DFT results

Task: estimate the HSE06 on r2SCAN geometries result for an O atom (bonded to 2 Ga and 1 Zn; 3.85 Å from the defect) at an O vacancy (charge 0; the missing O was bonded to 1 In, 1 Ga and 2 Zn; nearest metals In at 1.9 Å, Zn at 2.0 Å, Zn at 2.2 Å, Ga at 2.3 Å and Zn at 3.6 Å) in amorphous InGaZnO4 of low density (5.53 g/cm³) (remark: such values missed their lab check; a learned potential made the glass).
Answer: ¹⁷O NMR quadrupolar coupling parameter C_Q 4.80 MHz